DFT results

Calculations on Mg2RuIn [P6_3/mmc] with PBEsol+DMFT yield a largest lasting moment of a d shell in the paramagnet of 0.085 μB, a largest instantaneous moment of a d shell of 1.341 μB and a mass enhancement of the quasiparticles of 1.131.

With PBEsol+DMFT, we obtain for MoMn2Co [Fm-3m] a largest lasting moment of a d shell in the paramagnet of 1.657 μB and a largest instantaneous moment of a d shell of 2.509 μB.

Calculations on Ca3Co4Ga2 (010) [C2/m] (4.1 Å thick film) with PBEsol+DMFT yield a largest lasting moment of a d shell in the paramagnet of 1.028 μB, a largest instantaneous moment of a d shell of 1.601 μB and a mass enhancement of the quasiparticles of 3.287.

Calculations on Sc2CrIr5B2 [P4/mbm] with PBEsol+DMFT yield a largest lasting moment of a d shell in the paramagnet of 3.173 μB and a largest instantaneous moment of a d shell of 3.461 μB.

Calculations on HfFeGe (100) [I4/mmm] (5.6 Å thick film) with PBEsol+DMFT yield a largest lasting moment of a d shell in the paramagnet of 1.631 μB and a largest instantaneous moment of a d shell of 2.222 μB.

With PBEsol+DMFT, we obtain for a neutral Pd vacancy (next to 2 Ni, 2 Pd and 6 Si) in IrPd3Ni4Si8 [Cm] (32-atom cell) a largest lasting moment of a d shell in the paramagnet of 0.043 μB and a largest instantaneous moment of a d shell of 0.979 μB.

Calculations on TlFeF6 [R-3] with PBEsol+DMFT yield a largest lasting moment of a d shell in the paramagnet of 4.794 μB and a largest instantaneous moment of a d shell of 4.813 μB.

Calculations on a V_{Fe}⁰ center in Cr2FeGaN [P4/mmm] (30 atoms per supercell) with PBEsol+DMFT yield a largest lasting moment of a d shell in the paramagnet of 2.596 μB and a largest instantaneous moment of a d shell of 3.107 μB.

With PBEsol+DMFT, we obtain for LaCuCoP2 [I-4m2] a largest lasting moment of a d shell in the paramagnet of 0.237 μB, a largest instantaneous moment of a d shell of 1.389 μB and a mass enhancement of the quasiparticles of 1.239.

With PBEsol+DMFT, we obtain for a neutral Ag vacancy (8-fold site) in FeAg3F7 [Cmmm] (33-atom cell) (remark: not the ground state) a largest lasting moment of a d shell in the paramagnet of 4.810 μB and a largest instantaneous moment of a d shell of 4.828 μB.

With PBEsol+DMFT, we obtain for Sc3NiAl5 [P-62m] a largest lasting moment of a d shell in the paramagnet of 0.005 μB, a largest instantaneous moment of a d shell of 0.987 μB and a mass enhancement of the quasiparticles of 1.024.

With PBEsol+DMFT, we obtain for Fe4Co2PtNi [P4/mmm] a largest lasting moment of a d shell in the paramagnet of 1.984 μB and a largest instantaneous moment of a d shell of 2.471 μB.

Calculations on a Co_{As} center (5-fold site) in Y2Ni4GeAs3 [P-4m2] (x_Co = 16.7%) with PBEsol+DMFT yield a largest lasting moment of a d shell in the paramagnet of 1.247 μB and a largest instantaneous moment of a d shell of 1.710 μB.

Calculations on Co2Ni7 [P-31m] with PBEsol+DMFT yield a largest lasting moment of a d shell in the paramagnet of 1.138 μB, a largest instantaneous moment of a d shell of 1.713 μB and a mass enhancement of the quasiparticles of 2.456.

With PBEsol+DMFT, we obtain for Ru4Al [I4/m] a largest lasting moment of a d shell in the paramagnet of 0.193 μB, a largest instantaneous moment of a d shell of 1.574 μB and a mass enhancement of the quasiparticles of 1.262.

Calculations on Ag3VTe4 [P-43m] with PBEsol+DMFT yield a largest lasting moment of a d shell in the paramagnet of 0.152 μB and a largest instantaneous moment of a d shell of 1.858 μB.

Calculations on Ti6C5 (110) [C2/m] (4.4 Å thick film) with PBEsol+DMFT yield a largest lasting moment of a d shell in the paramagnet of 0.149 μB, a largest instantaneous moment of a d shell of 1.563 μB and a mass enhancement of the quasiparticles of 1.136.

With PBEsol+DMFT, we obtain for RuRh4Ni [Pm] a largest lasting moment of a d shell in the paramagnet of 0.243 μB, a largest instantaneous moment of a d shell of 1.629 μB and a mass enhancement of the quasiparticles of 1.389.

Calculations on Ni3AuSn6 [C2/m] with PBEsol+DMFT yield a largest lasting moment of a d shell in the paramagnet of 0.046 μB, a largest instantaneous moment of a d shell of 0.956 μB and a mass enhancement of the quasiparticles of 1.117.

Calculations on a Ti_{Sc} center in Sc2CdSe4 [I4_1/amd] (1/8 substitution) with PBEsol+DMFT yield a largest lasting moment of a d shell in the paramagnet of 0.897 μB and a largest instantaneous moment of a d shell of 1.525 μB.

Calculations on palladium phosphide sulfide [P2_13] with PBEsol+DMFT yield a largest lasting moment of a d shell in the paramagnet of 0.050 μB and a largest instantaneous moment of a d shell of 0.893 μB.

With PBEsol+DMFT, we obtain for NiCu5 [P-3m1] a largest lasting moment of a d shell in the paramagnet of 0.188 μB, a largest instantaneous moment of a d shell of 0.997 μB and a mass enhancement of the quasiparticles of 1.470.

With PBEsol+DMFT, we obtain for a (010) film of CrPt5 (about 12 Å thick, with Ir for the outermost Pt) a largest lasting moment of a d shell in the paramagnet of 1.571 μB, a largest instantaneous moment of a d shell of 2.491 μB and a mass enhancement of the quasiparticles of 1.802.

Calculations on a V_{Fe}⁰ center in FeNi3S4 [P-43m] (32 atoms per supercell) with PBEsol+DMFT yield a largest lasting moment of a d shell in the paramagnet of 0.816 μB and a largest instantaneous moment of a d shell of 1.983 μB.

Calculations on a Cr_{Ti} center in L12 titanium trialuminide [Pm-3m] (1/8 substitution) with PBEsol+DMFT yield a largest lasting moment of a d shell in the paramagnet of 3.019 μB and a largest instantaneous moment of a d shell of 3.339 μB.

With PBEsol+DMFT, we obtain for a film with its surfaces parallel to the (100) planes of Ta4Co5 (~12 Å slab cut parallel to {110} of the cubic parent structure, with Ru occupying the outermost Co sites) a largest lasting moment of a d shell in the paramagnet of 0.415 μB, a largest instantaneous moment of a d shell of 1.529 μB and a mass enhancement of the quasiparticles of 1.298.

Calculations on TiAlBr6 [R-3] with PBEsol+DMFT yield a largest lasting moment of a d shell in the paramagnet of 1.009 μB and a largest instantaneous moment of a d shell of 1.456 μB.

Calculations on YRhBi2 (100) [P4/nmm] (4.5 Å thick film) with PBEsol+DMFT yield a largest lasting moment of a d shell in the paramagnet of 0.025 μB, a largest instantaneous moment of a d shell of 1.177 μB and a mass enhancement of the quasiparticles of 1.040.

With PBEsol+DMFT, we obtain for D024 TiPt3 [P63/mmc] a largest lasting moment of a d shell in the paramagnet of 0.067 μB and a largest instantaneous moment of a d shell of 1.556 μB.

With PBEsol+DMFT, we obtain for Hf2MoRu [P4/mmm] a largest lasting moment of a d shell in the paramagnet of 0.197 μB, a largest instantaneous moment of a d shell of 1.773 μB and a mass enhancement of the quasiparticles of 1.108.

Calculations on a Ti_{Nb} center in Nb2MoCo [Fm-3m] (1/16 substitution) with PBEsol+DMFT yield a largest lasting moment of a d shell in the paramagnet of 0.625 μB and a largest instantaneous moment of a d shell of 1.733 μB.

With PBEsol+DMFT, we obtain for the (110) surface of MgMnF4 [C2/c] (9.2 Å film) a largest lasting moment of a d shell in the paramagnet of 4.930 μB and a largest instantaneous moment of a d shell of 4.936 μB.